Simulation summary

La5Sn3N in P63/mcm by DFT (r2SCAN) → electronic DOS at the Fermi energy 0.24 per eV per atom
YCuBN in P4/nmm by DFT (r2SCAN) → atomic volume 12 Å³/atom
Sn5Te7 in C2/m by r²SCAN+rVV10 → elastic stiffness C46 2.2 GPa
NbCo2B2 in I4/mmm by DFT (r2SCAN) → reflectance at 450 nm 47 %, reflectance at 550 nm 55 %, reflectance at 633 nm 58 %, reflectance at 650 nm 59 %
Cu3Mn2O8 in P-1 by r²SCAN+U → bulk-to-shear modulus ratio 2.12, compressional wave velocity 5.13 km s⁻¹, v_t 2.76 km s⁻¹, mean sound speed 3.08 km s⁻¹, Debye temperature 406 K, minimum lattice contribution to the thermal conductivity 1.2 W/mK
KSb(NO3)F3 in Pbca by DFT (r2SCAN) → E above hull 115 meV/atom, crystal binding energy relative to isolated atoms 3.86 eV atom⁻¹, density 3.33 g cm⁻³, E_form (SOC) -1.701 eV atom⁻¹ [observed: density = 3.29 g/cm³ (orthorhombic)]
Pd2TeSe2 in P21/m by DFT (r2SCAN) → absorption cross section per unit volume of a small sphere in water from 400 to 700 nm 23 μm²/μm³, absorption cross section per unit volume of a small sphere in water from 700 to 1350 nm 5.2 μm²/μm³
Sr6CeO8 in Fm-3m by r²SCAN+SOC → VB spin splitting 0.00 meV, VB spin-splitting coefficient α 0.00 eV Å, spin splitting of the conduction band 0.00 meV, conduction-band spin-splitting constant α 0.00 eV Å
Sr3Mg4Si4 in Immm by DFT (r2SCAN) → nearest-neighbour spacing d(Si–Si) 2.49 angstrom, minimum Mg–Si interatomic distance 2.78 angstrom, minimum Sr–Si interatomic distance 3.20 angstrom
inverse spinel nickel gallate in P4122 by r²SCAN+U → shear modulus of elasticity 93.3 GPa, Young's modulus 244 GPa, ν 0.31, density 6.16 g cm⁻³, modulus of hydrostatic compression 213 GPa, universal anisotropy index (5G_V/G_R + K_V/K_R − 6) 0.36
Ba2PdIr3O12 in R-3m by DFT (r2SCAN) → net magnetization 0.0 μB per atom
Mg4PtSn in C2/c by DFT (r2SCAN) → spectral extent of optical hyperbolicity 0.00 eV, average imaginary part of the interband relative permittivity (800–2500 nm) 43
V2IrN in R3m by DFT (r2SCAN) → principal EFG component V_zz at the N site 0.48 ×10²¹ V/m², EFG asymmetry parameter η at the N site 0.00, magnitude of the N quadrupole coupling constant 0.236 MHz, max. NQR freq. (N) 0.177 MHz
potassium iron(II) fluoride in Cmmm by r²SCAN+U shifted to the HSE06 gap → n(0) 1.50, high-frequency dielectric constant ε_∞ 2.26, index of refraction at 589 nm 1.51, long-wavelength refractive-index anisotropy 0.012, Δn at 589 nm 0.012, Abbe number 67
NaYCu2Sb2 in P-3m1 by DFT (r2SCAN) → free-carrier plasma energy without interband screening 2.34 eV, unscreened plasma energy (minimum over polarisation directions) 1.11 eV, lowest plasmon frequency 0.71 eV, width of the transparency window above the plasmon 0.19 eV, solar-weighted absorptance of an optically thick sample 59 %, luminous transmittance of a 10 nm thick film 34 %
Mg4MnAu5 in P4/mmm by DFT (r2SCAN) → avg. Bader vol. (Mg) 5.7 Å³, avg. Bader vol. (Mn) 11.5 Å³, avg. Bader vol. (Au) 27.8 Å³